Computed values

ordered In₀.₇₅Ga₀.₂₅Te₀.₂₅S₀.₇₅ (Pm), +1.5% biaxial strain in the (001) plane; LDA; strain energy per atom: 2.127 meV per atom; average in-plane stress (tensile positive): 1.012 GPa
ordered ScSi₀.₅Ge₀.₅Se₃ (R3), -4.5% biaxial strain in the (0001) plane, other dimensions held; MACE-MPA-0+D3(BJ) (machine-learned potential); strain energy per atom: 40.72 meV per atom; average in-plane stress (tensile positive): -6.946 GPa
RbScTe₂ (R3̄m), -1% uniaxial strain along [1-100]; PBEsol; strain energy per atom: 0.452 meV per atom; uniaxial stress (+ tensile, − compressive): -0.441 GPa
Pt5Au (P4/mmm), -1.2% biaxial strain in the (001) plane; HSE06 (remark: doubtful); strain energy per atom: 3.080 meV per atom